Task: estimate the transition-state theory on HSE06-D3(BJ)//r2SCAN+rVV10 result for the reaction O-H* + Ru(tmm)(CO)3 → O-Ru(CO)3(tmm·H)* (Ru(tmm)(CO)3 = tricarbonyl(trimethylenemethane)ruthenium) at a full inhibitor layer of (dimethylamino)trimethylsilane (bound by SiMe3(NMe2) + H* → SiC3H9* + C2H7N; 2.7 per nm²), less one molecule per cell, on amorphous WO3 with 4.1 OH per nm² (a model of tungsten's native oxide) (1.46 nm² cell, gas at 10 Pa) (remark: not checked against measurements; a higher saddle may lie on the way; no saddle was found; one patch of a glass that a learned potential made; the product can fall back, so it assumes a further step that takes 1 s; the products lie above the transition state; with estimated vibrations).
Answer: log10 of the site-normalized net reaction rate in s⁻¹ at 150 °C, with competing channels neglected -30.9, log10 of the site-normalized net reaction rate in s⁻¹ at 250 °C, with competing channels neglected -27.7 and log10 of the site-normalized net reaction rate in s⁻¹ at 350 °C, with competing channels neglected -25.5

Q: What does r2SCAN-D4//ωB97X-D3(BJ) give for the gas-phase dissociative electron attachment e⁻ + InMe(OEt) → InMe⁻ + OEt (remark: not checked against measurements; a structure keeps a stray imaginary mode)?
A: The minimum energy thermochemically required for the reaction at 0 K is 1.58 eV.

Task: estimate the HSE06-D3(BJ) result for the band of the O-H stretch of OH bonded to Si (4 modes per cell) on α-cristobalite SiO2(101) with 4.9 single silanols per nm² (1.6 nm² cell) (remark: not checked against measurements).
Answer: IR intensity per cell with the field normal to the surface 22 km/mol

Task: estimate the PBEsol (partly with r2SCAN force constants) + T-matrix and Boltzmann transport result for B_Si in 4H-silicon carbide (4H, hexagonal silicon site, -1 charge state, defect density 1e20 cm⁻³, electron-phonon scattering neglected, relaxation time approximation at 300 K) (remark: the same calculation in r2SCAN missed its lab check on dopants that give free carriers; the defect's scattering is probably a little low).
Answer: vibrational frequency below which modes carry 50% of the phonon heat flux 4.3 THz and phonon mean-free-path threshold below which 50% of heat conduction occurs 1000 nm

Task: estimate the HSE06 on r2SCAN geometries result for an O atom (bonded to 2 In and 1 Ga; to 3 In and 1 Ga without the defect; 1.94 Å from the defect) at an O vacancy (charge +2; the missing O was bonded to 4 In; nearest metals In at 2.0 Å, In at 2.2 Å, In at 2.3 Å, In at 3.0 Å and Ga at 3.2 Å) in amorphous InGaO_x (In/Ga = 3/1) (remark: such values missed their lab check; a learned potential made the glass).
Answer: electric quadrupole coupling constant C_Q of the O-17 nucleus 3.94 MHz

Task: estimate the GGA-PBEsol result for Ni (space group Fm-3m) (in shear on (111) along [11-2], other stresses relaxed).
Answer: volume strain ε_V under 15.8% applied shear strain 0.6 % and volume strain ε_V under 17.5% applied shear strain 0.6 %

Task: estimate the PBE0-D3(BJ) result for gaseous RhI (remark: spin-orbit coupling is treated only roughly).
Answer: d(Rh-I), centre to ligand 2.549 angstrom, intrinsic atomic orbital partial charge on the central rhodium 0.44 e and QTAIM charge on the central Rh 0.39 e

Task: estimate the r2SCAN-D4//ωB97X-D3(BJ) result for the gas-phase oxidative addition Ni(PF3)3 + H2O → NiH(OH)(PF3)3 (remark: the same calculation in ωB97M-V missed its lab check on transition metals' reaction enthalpies; a species has a lower, rearranged form).
Answer: molar reaction enthalpy Δ_rH at T = 298 K 47.4 kJ mol⁻¹

Q: What does r²SCAN give for a Ga atom (bonded to 4 O; 2.84 Å from the defect) at interstitial H (charge -1; as H on metal; nearest metals In at 1.9 Å, In at 1.9 Å, Ga at 2.8 Å, Ga at 2.9 Å and In at 3.2 Å) in amorphous InGaZnO_x (In/Ga/Zn molar ratio 4/2/3) (remark: such values missed their lab check; a learned potential made the glass; usually not the lowest form at this charge)?
A: The ⁷¹Ga quadrupolar coupling constant C_Q is -17.6 MHz and the EFG asymmetry parameter η is 0.62.

Q: What does ωB97M-V//ωB97X-D3(BJ) give for gas-phase H2O⁺ formation via e⁻ + Ni(CO)3(OH2) → Ni(CO)3 + H2O⁺ + 2e⁻ (remark: not checked against measurements)?
A: The minimum energy thermochemically required for the reaction at 0 K is 12.65 eV.

Q: What does a collision-limit estimate on r2SCAN-D4//PBE0-D3(BJ) give for the gas-phase reaction Be(NEt2)2 → Be(NEt2) + NEt2 (remark: not checked against measurements)?
A: The log10 of the upper-bound first-order rate constant (s⁻¹) in the high-pressure limit at 200 °C is -24.3, the log10 of the upper-bound first-order rate constant (s⁻¹) in the high-pressure limit at 300 °C is -16.6 and the log10 of the upper-bound first-order rate constant (s⁻¹) in the high-pressure limit at 400 °C is -11.2.

Q: What does a collision-limit estimate on PBE0-D3(BJ) give for the gas-phase reaction Bi(NEtMe)3 → Bi(NEtMe)2 + NEtMe (remark: not checked against measurements)?
A: The log10 of the upper-bound first-order rate constant (s⁻¹) in the high-pressure limit at 200 °C is 0.9, the log10 of the upper-bound first-order rate constant (s⁻¹) in the high-pressure limit at 300 °C is 4.3 and the log10 of the upper-bound first-order rate constant (s⁻¹) in the high-pressure limit at 400 °C is 6.7.